First-principles data

clean Cu(111), C atom (bonded to 3 H and C; C-C 1.52 Å; one of 2 alike) of intact adsorbed Ti(OiPr)4, coverage 0.67 × 10¹⁴ cm⁻²
functional: r2SCAN on r2SCAN+rVV10 geometries
Bader charge of C (ground state): 0.00 e

TiN(100) (clean surface), C atom (in C4H10N; bonded to 2 H, N and C; one of 2 alike) of the adsorbed product of the step Ta(NtBu)(NEt2)3 → Ta(NtBu)(NEt2)2* + NEt2*, coverage 0.86 × 10¹⁴ cm⁻²
functional: r2SCAN on r2SCAN+rVV10 geometries
remark: the product may have lower forms
Bader charge of C (ground state): 0.50 e

wurtzite (B4) ZnO with a bare (10-10) surface, C atom (in C2H5S; bonded to 2 H, C and S) of reacted EtSH (split into C2H5S (on Zn) and H (on O)), coverage 0.75 × 10¹⁴ cm⁻²
functional: r2SCAN on r2SCAN+rVV10 geometries
remark: other products may be lower
Bader charge of C (ground state): -0.07 e
Bader charge of C (with the core hole, counting its charge): -1.07 e
adsorbate's gain of Bader electrons with the core hole (which overstates the charge transfer): 0.23

amorphous Al2O3 surface with OH at an areal density of 7.2 nm⁻², C atom (bonded to 3 H and C; one of 3 alike) of intact adsorbed (3-aminopropyl)triethoxysilane, coverage 0.45 × 10¹⁴ cm⁻²
functional: r2SCAN on r2SCAN+rVV10 geometries
remark: one small patch, and a learned potential made the glass; the surface is metastable, as it has a lower form
Bader charge of C (ground state): 0.03 e
Bader charge of C (with the core hole, counting its charge): -1.12 e
adsorbate's gain of Bader electrons with the core hole (which overstates the charge transfer): 0.06
range of the initial-state C 1s shifts over the like atoms (highest less lowest): 0.54 eV

clean, dimerized Si0.5Ge0.5(100) with p(2x2) dimer buckling, C atom (in C8H13Pt; bonded to H and 2 C; C-C 1.37 to 1.42 Å) of reacted Pt(MeCp)Me3 (split into C8H13Pt (on Ge and Si) and CH3 (on Si)), coverage 0.82 × 10¹⁴ cm⁻²
functional: r2SCAN on r2SCAN+rVV10 geometries
remark: one random arrangement of the alloy; other products may be lower; less sure, as electrons probably drifted into a level that the hole pulls down
Bader charge of C (with the core hole, counting its charge): -1.25 e
adsorbate's gain of Bader electrons with the core hole (which overstates the charge transfer): 0.33

clean Mo(110), C atom (bonded to 3 H and Si) of intact adsorbed SiMeCl3, coverage 0.89 × 10¹⁴ cm⁻²
functional: r2SCAN on r2SCAN+rVV10 geometries
remark: at best metastable, as a reacted form is lower
Bader charge of C (ground state): -0.83 e
Bader charge of C (with the core hole, counting its charge): -1.51 e
adsorbate's gain of Bader electrons with the core hole (which overstates the charge transfer): 0.47

AlN(0001), with three F for every four top Al atoms, C atom (bonded to 3 H and Si, and to Al of the surface) of intact adsorbed SiMe3(NMe2), coverage 1.00 per nm²
functional: r2SCAN on r2SCAN+rVV10 geometries
remark: the slab has an unscreened polarization field; a bond of the surface opens
Bader charge of C (ground state): -0.96 e
Bader charge of C (with the core hole, counting its charge): -1.55 e
adsorbate's gain of Bader electrons with the core hole (which overstates the charge transfer): 0.15